AgBaGe₂Mg (space group I4̄m2) by DFT-r2SCAN => cell volume per atom 23.6 Å³/atom
Ag₂LaPd₄ (space group I4/mmm) by DFT-r2SCAN => cell volume per atom 18.2 Å³/atom
Pd8Se (space group I4/mmm) by DFT-r2SCAN => ΔH_f -0.02 eV per atom
La₂Mo₂N₅ (space group P4/mmm) by DFT-r2SCAN => ω_p 4.03 eV, √⟨v_F²⟩ 5.90 ×10⁵ m/s, product of resistivity and mean free path 18.9 ×10⁻¹⁶ Ω m², minimum plasma frequency 2.88 eV, maximum plasma energy ħω_p 4.50 eV, resistivity–mean free path product along the best axis 15.9 ×10⁻¹⁶ Ω m²